crystal; symmetry; system; method; remark; result
Al(CH₃)₃ adsorbate on the Mo(110) slab with a pre-existing adlayer of 2.3 Cp rings/nm²; -; supercell area of 1.75 nm²; rev-vdW-DF2; "this method missed its lab check on clean surfaces; an adsorbed state may be short-lived; it may split as it lands"; adsorption energy, with more negative values meaning stronger binding -1.64 eV
the aqueous cleavage of the Ga-O bond of GaCl2(H2O)-OGa(OH)2(H2O) (a cluster model of Ga2O3) by acid hydrolysis with H3O⁺; -; 3 further explicit waters, etchant at 1 mol/L, hydrolysis; r2SCAN-D4/SMD//B3LYP-D4; "this method missed its lab check; the change with temperature is unreliable; the metal has fewer neighbors than in many solids, so may react far more easily than its film; the metal may hold too few waters; ωB97M-V's barriers on metals are below measured ones; forms with a further bridge, which can be much lower, were left out"; "common logarithm of the transition-state theory (TST) rate per bond per second in 1 molar etchant at 80 °C 9.4; common logarithm of the transition-state theory (TST) rate per bond per second in 1 molar etchant at 160 °C 9.0"
clean Ge(111)-(2×2) with adatoms; -; "reaction GeH3SiH3(g) → GeH2SiH3* + H* (dissociative adsorption; GeH2SiH3 goes to the Ge rest atom and H to the Ge adatom) at an adatom and the nearest rest atom (bare Ge and bare Ge), 1.66 nm² supercell"; rev-vdW-DF2//r2SCAN+rVV10; not checked against measurements; "adsorption energy before reaction, E(adsorbed) − E(separated) -0.36 eV; reaction energy from separated reactants to product -0.90 eV"
the aqueous cleavage of the Si-O bond of SiF3-OSn(OH)3 (a cluster model of a silicate of Sn) by HF2⁻; -; 3 further explicit waters, etchant at 1 mol/L, associative path; LC-ωPBE-D3(BJ)/SMD//B3LYP-D4; "this method missed its lab check; the change with temperature is unreliable; another path, with a much lower barrier, may be taken instead; the metal has fewer neighbors than in many solids, so may react far more easily than its film; the metal may hold too few waters; forms with a further bridge, which can be much lower, were left out"; common logarithm of the transition-state theory (TST) rate per bond per second in 1 molar etchant at 80 °C 8.3
Pr-doped tetragonal (P42/nmc) Hf₀.₅Zr₀.₅O₂ with Pr on 6.25% of cation sites and compensating vacancies on 1.56% of O sites; -; σ = 0, single SQS configuration, Hf₁₅Zr₁₅Pr₂O₆₃; HSE06 on r2SCAN+rVV10 geometries; "not checked against measurements; the tetragonal cell is distorted, and is tetragonal only on average; 4f levels left out"; calculated band gap (counting any defect levels) 5.64 eV
AuAl₂; Fm3̄m, no. 225; Ca_Au; DFT-r2SCAN; not checked against measurements; defect formation energy of dissolved Ca, chemical potentials fixed by bulk Ca and bulk Au 3.61 eV
gas-phase reaction NiI2 + SiH4 → NiHI + SiH3I; -; -; CCSD(T)//PBE0-D3(BJ); "not checked against measurements; the saddle lies below the separated products; the program warned about an electronic state; a large T1 diagnostic; oxidative addition wasn't searched"; Δ‡H (one step, 298 K, from separated reactants) 81.0 kJ mol⁻¹
S substituting for Si at the coincidence interface of tetragonal MoSi₂(110) with β-Si₃N₄(0001); -; one solute per 0.53 nm² of interface, lattice-matched at 3:1 surface cells with a 29.9° twist, mismatch strain of 3.1% and 2.8% taken up by Si₃N₄; DFT-r2SCAN; "not checked against measurements; an idealized interface, with no sites tried inside the Si3N4; the fracture surfaces are metastable"; free-surface segregation energy from a substitutional site in bulk MoSi₂ (negative if bound), solute on the MoSi₂ fracture surface -1.62 eV